DFT results

Within MACE-MPA-0 (machine-learned potential), a Sn_Ga center (3-fold site) in CoGa₅Sm (P4/mmm) (substituted fraction x = 1/20) (remark: not the ground state) is found to have a substitution energy of 0.38 eV.

A Ti_Nb center (site 3 of 6) in Nb₃S₅ (P1) (substituted fraction x = 1/12) was studied in r2SCAN, where its substitution energy equals -0.19 eV.